DFT results

ordered RuSi0.75Ge0.25 (R3, #146), uniaxial strain ε = -1.2% along [1-100] by DFT-PBEsol => E_strain 1.729 meV/atom, longitudinal stress in uniaxial tension (+) or compression (−) -3.481 GPa